{"formula": "Hf3C", "sg": "Immm", "xc": "r2SCAN+SOC", "density of states within about 0.4 eV of the Fermi level [states/eV per atom]": 0.696}